DFT results

formula & space group & system & method & remark & substitution energy [eV] \\
\hline
Sr2ZnAsBi & P-1, No. 2 & Cs-on-Sr substitution (3-fold site), substitution level 1/12 & r2SCAN+SOC & doubtful: it includes the strain energy of another functional's geometry & 2.3 \\
La3PbC & R-3m & In substituting for Pb, 1 in 7 & PET-MAD-S 1.6 (machine-learned potential) & - & 0.4 \\
Ag3Cu2 & R-3m & Mg substituting for Ag (next to 12 Ag), 1 in 21 & r2SCAN+rVV10+SOC & doubtful: it includes the strain energy of another functional's geometry & -0.4 \\
Bi4As3 & R-3m, No. 166 & Mg-on-Bi substitution (3-fold site), substitution level 1/16 & r2SCAN+SOC & doubtful: it includes the strain energy of another functional's geometry & -0.8 \\
delta-AuSn & - & Si-on-Au substitution, substitution level 1/16 & HSE06 & - & 1.2 \\
ScAuGa & P31m, No. 157 & Ni-on-Au substitution (next to 6 Ga and 3 Sc), substitution level 1/9 & HSE06 & - & -0.1 \\
MgHg4Te5 & Cm, No. 8 & In-on-Hg substitution (site 3 of 4), substitution level 1/12 & HSE06 & doubtful: it includes the strain energy of another functional's geometry & 0.2 \\
SrCuGe & P4/nmm, No. 129 & Li-on-Cu substitution, substitution level 1/8 & SevenNet-l3i5 (machine-learned potential) & - & -0.3 \\
BaYSe2F & P4/mmm, No. 123 & Sr-on-Y substitution, substitution level 1/8 & GGA-PBEsol & doubtful & 2.2 \\
Si5C & Cmc21, No. 36 & Ge-on-C substitution, substitution level 1/6 & vdW-DF-cx & doubtful: it includes the strain energy of another functional's geometry & -1.1 \\
Ti3SiO & Cmcm, No. 63 & Ge-on-Si substitution, substitution level 1/6 & HSE06 & - & 0.4 \\
Y4ScS4 & I4/m, No. 87 & In-on-Sc substitution, substitution level 1/4 & HSE06 & doubtful: it includes the strain energy of another functional's geometry & 2.1 \\